compound	functional	remark	result
molecular N2 interstitial defect in low-density a-InGaZnO4 (5.24 g/cc)	HSE06 (relaxed in HSE06)	a learned potential made the glass; not checked against measurements; a lower hop is often missed; one hop doesn't show how mobile it is; the sites that gave a value needn't be typical	spread (1σ) over sites adjacent to voids in the lowest barrier for an elementary N2 diffusion step at charge 0 1.39 eV
interstitial N2 molecule in amorphous In-Ga-Zn oxide (In:Ga:Zn = 2:2:1)	r²SCAN	a learned potential made the glass; not checked against measurements; a lower hop is often missed; one hop doesn't show how mobile it is; the sites that gave a value needn't be typical	spread (1σ) over sites adjacent to voids in the lowest barrier for an elementary N2 diffusion step at charge 0 0.49 eV
interstitial molecular H2 in amorphous gallium zinc oxide (Ga:Zn = 2:1)	HSE06 (relaxed in HSE06)	a learned potential made the glass; not checked against measurements	spread (1σ) over sites adjacent to voids in the lowest barrier for an elementary H2 diffusion step at charge 0 0.38 eV